Simulation summary

| crystal | system | functional | remark | lower limit of log10 of the uptake rate on Cu(111) over that on Si3N4 (150 °C) | lower limit of log10 of the uptake rate on Cu(111) over that on Si3N4 (250 °C) | lower limit of log10 of the uptake rate on Cu(111) over that on Si3N4 (350 °C) | upper limit of log10 of the uptake rate on Cu(111) over that on Si3N4 (150 °C) | upper limit of log10 of the uptake rate on Cu(111) over that on Si3N4 (250 °C) | upper limit of log10 of the uptake rate on Cu(111) over that on Si3N4 (350 °C) |
|---|---|---|---|---|---|---|---|---|---|
| uncovered Cu(111) vs. NH2/NH-terminated amorphous Si3N4 (4.3 and 4.3 per nm² respectively) | initial uptake of tetrakis(tert-butoxo)hafnium after the inhibitor aniline (100 Pa; a full layer wherever it stays), under 10 Pa of precursor | transition-state theory on r²SCAN+rVV10 (no better than guessing on published processes) | this method missed its lab check on sticking probabilities; first steps on ideal surfaces, not a film's selectivity; one patch of a glass that a learned potential made; the limits are for a further step that takes 1 s or no time; the slab has a lower form; this approach missed its lab check on selectivity; uptake on Cu(111) is rough | -42.9 | -35.2 | -1.1 | -31.6 | -26.1 | 2.6 |